First-principles data

## product complex of the gas-phase reaction Mo(N(CH3)2)4 + C6H5OH → Mo(OC6H5)(N(CH3)2)3 + HN(CH3)2, singlet; second reactant: a molecular model of a phenolic hydroxyl; surface modeled: an oxidised carbon mask, or a resist
ωB97X-D3(BJ) results
Mo-N internuclear distance for the bond broken in going from reactants to products: 2.48 Å
Mo-N MBO (bond broken on reaction): 0.26
H-O internuclear distance for the bond broken in going from reactants to products: 2.09 Å
H-O MBO (bond broken on reaction): 0.00
Mo-O bond distance (bond that forms during the reaction): 2.00 Å
Mo–O Mayer BO (bond made in the reaction): 0.66

## protonolysis reaction MoBr4 + HN(CH3)2 → Mo(N(CH3)2)Br3 + HBr in the gas phase
ωB97X-D3(BJ) results
length of the newly formed Mo–N bond in the first product: 1.85 Å
Mo–N Mayer bond order in the first product (new bond): 1.22
Hirshfeld atomic charge of molybdenum in product 1: 0.53 e
length of the newly formed H–Br bond in the second product: 1.42 Å
second-product Mayer bond order for the newly created H–Br bond: 0.99